Simulation summary

We ran DFT-r2SCAN on Fᵢ⁰ in Cs1 F6 Hg1 Rb1 in P3m1 (27-atom cell, μi = μi(pure element)) (remark: doubtful: the cells may differ in a second way, such as a distortion that only some of them made, so their differences needn't come from the stated change) and found that its ΔEf is 0.12 eV.
We ran DFT-HSE06 on Al_Co (6-fold site) in Co7 Hf4 Si6 in Im3̄m (substituted fraction x = 1/14) and found that its near-Fermi-level density of states (DOS, window half-width ≈ 0.4 eV) is 0.396 states/eV per atom.
We ran DFT-PBEsol on Re_Sr (9-fold site) in Ruddlesden–Popper Sr₃Ti₂O₇ (substituted fraction x = 1/12) (remark: doubtful: the moment doesn't fit the electron count, so bands are partly filled on this k-mesh) and found that its total spin moment per cell is 1.222 μ_B and its maximum atom-resolved spin moment is 0.529 μ_B.
We ran DFT-PBEsol on the (100) facet of Co3 Ta1 in I4/mmm (t_film = 5.4 Å) and found that its near-Fermi-level density of states (DOS, window half-width ≈ 0.2 eV) is 1.345 states/eV per atom, its spin polarisation of the electronic states near the Fermi level is -58.18 % and its maximum atom-resolved spin moment is 1.496 μ_B.
We ran DFT (LDA) on a neutral Sb-on-S antisite in Sc4Sb2PS in P2/m (32-atom cell, from the pure elements) (remark: doubtful: it includes the strain energy of another functional's geometry) and found that its ΔEf is 2.07 eV.
When Sc_Ni⁰ in Al1 Ni1 O4 Sc1 in Imma (28-site supercell) is calculated with N12 (remark: not the ground state), the total spin moment per cell is 4.996 μ_B and the maximum atom-resolved spin moment is 1.411 μ_B.
When Cu_Nb (site 2 of 2) in Ir1 Nb1 in Pmma (substituted fraction x = 1/12) is calculated with HSEsol, the near-Fermi-level density of states (DOS, window half-width ≈ 0.4 eV) is 0.553 states/eV per atom.
We ran DFT-r2SCAN on La3MnInS7 in P63 (remark: not the ground state) and found that its volume is 24.0 Å³/atom.
When Mn_Pd in CsCl-type PdAl (substituted fraction x = 1/16) is calculated with DFT-HSE06 (remark: doubtful), the ΔE_sub is 3.27 eV.
We ran MACE-MPA-0 (machine-learned potential) on Fe1 Pd1 Pt3 in Cm and found that its polycrystalline shear modulus in the Voigt-Reuss-Hill approximation is 78.62 GPa, its Hill-averaged Young's modulus is 210.9 GPa, its highest Gamma-point phonon wavenumber of the calculated cell is 185.1 cm-1, its energy relative to the composition-weighted average of FePt₄ and FePd₄ in their I4/m forms is -6.789 meV/atom, its ν_VRH is 0.341 and its speed of sound (longitudinal, polycrystalline) is 4.440 km/s.
We ran MACE-MPA-0 (machine-learned potential) on Ag7 Au1 Ga2 Sb1 in Cm and found that its bulk modulus B is 73 GPa.
When Ru2Ir in P-3m1 is calculated with DFT-PBEsol, the volume is 13.6 Å³/atom.
When Sn_Si (site 2 of 2) in α-silicon nitride (substituted fraction x = 1/12) is calculated with DFT-r2SCAN, the a-axis length is 7.887 Å, the c is 5.684 Å, the average distance from the dopant site to its 4 nearest neighbors is 1.976 Å and the volumetric strain based on volume per atom is 4.330 %.
We ran r²SCAN+SOC on Au_Cu (next to 8 Cu and 4 Rh) in Cu5 Rh2 in P1̄ (substituted fraction x = 1/20) and found that its near-Fermi-level density of states (DOS, window half-width ≈ 0.4 eV) is 0.918 states/eV per atom.
When AuCu5Sn6 in R-3 is calculated with DFT-PBEsol, the volume is 19.0 Å³/atom.
We ran HSE03 on the (100) facet of In1 Zr2 in C2/m (t_film = 11.5 Å) and found that its calculated band gap is 0.00 eV.
We ran DFT-r2SCAN on the (110) surface of VSnS4 in Imma (7.4 Å film) and found that its near-Fermi-level density of states (DOS, window half-width ≈ 0.2 eV) is 0.212 states/eV per atom and its maximum atom-resolved spin moment is 1.590 μ_B.
We ran DFT-PBEsol on Ag substituting for Pt (next to 4 Mg and 8 Pt) in MgPt3 in Cmmm (4.17% Ag) and found that its near-Fermi-level density of states (DOS, window half-width ≈ 0.4 eV) is 0.635 states/eV per atom.
We ran HSE06+D3(BJ) on Vac_Zr⁰ in I2 S2 Zr1 in C2/m (30-site supercell) (remark: doubtful: a hybrid seldom loses a moment, so this one has probably kept a false state from its start) and found that its calculated maximum gap around the Fermi energy is 0.593 eV, its calculated HOMO-LUMO energy gap ΔEHL is 0.396 eV, its total spin moment per cell is 0.001 μ_B and its maximum atom-resolved spin moment is 0.327 μ_B.
We ran DFT-r2SCAN on Ca1 La2 Te3 in P3̄m1 and found that its a-axis length is 4.562 Å, its c is 11.23 Å, its calculated density is 5.751 g/cm3, its mean nearest-neighbor separation is 3.189 Å and its shortest nearest-neighbor distance is 3.188 Å.
We ran DFT-PBEsol on Vac_In⁰ in I3 In1 Sn1 in R3̄ (30-site supercell) and found that its calculated maximum gap around the Fermi energy is 1.160 eV and its calculated HOMO-LUMO energy gap ΔEHL is 0.000 eV.
When Ca_Y in Al1 La2 O6 Y1 in R3̄ (substituted fraction x = 1/4) is calculated with DFT-PBEsol (remark: doubtful), the total spin moment per cell is 0.158 μ_B and the maximum atom-resolved spin moment is 0.008 μ_B.
We ran DFT-PBEsol on the (112̄0) facet of Cu1 La1 Mg1 P2 in P3m1 (t_film = 8.2 Å) and found that its electron affinity is 2.97 eV.
When the (110) facet of As1 Cu4 in I4/m (t_film = 4.1 Å) is calculated with N12, the vacuum work function is 3.86 eV.